DFT results

| Crystal | Space group | System | Theory | Remark | Work function [eV] | expt. |
|---|---|---|---|---|---|---|
| NbZrCN | P4/mmm | (110) surface, 6.7 Å film | r²SCAN | - | 2.76 | - |
| beta-SbO2 | - | (001) surface, 9.1 Å thick film | WC | - | 5.20 | - |
| RuIr | P4/mmm | (110) surface, 5.7 Å thick film | GGA-PBEsol | - | 5.27 | - |
| B20 RuGe | P213 | (001) surface, 9.7 Å thick film | BLYP | - | 4.26 | - |
| alpha-NaHg | - | (001) surface, 8.0 Å thick film | GGA-PBE | - | 2.95 | - |
| WC-type VN | P-6m2 | (11-20) surface, 5.5 Å thick film | GGA-PBE | - | 4.08 | VN (Fm-3m): work function 3.56 eV |
| gray antimony (Sb) | - | (0001) surface, 14.7 Å thick film | GGA-PBEsol | doubtful: the k-mesh, or the interpolation on it, may be too coarse | 4.25 | Sb (rhombohedral, R-3m): work function 4.55 eV |
| Mg2MnB6 | C2/m | (001) surface, 6.2 Å thick film | GGA-PBE | - | 3.84 | - |